When B at the coincidence-site interface joining Ir(111) to TiN(001) (interfacial solute density of one atom per 1.02 nm², 16:11 surface cells in coincidence at 4.3°, TiN side strained by 3.6% and 0.3%) is calculated with r²SCAN (remark: not checked against measurements; an idealized interface, with no sites tried inside the TiN), the E_seg,min (from a bulk Ir interstitial site, negative if bound) is -2.46 eV.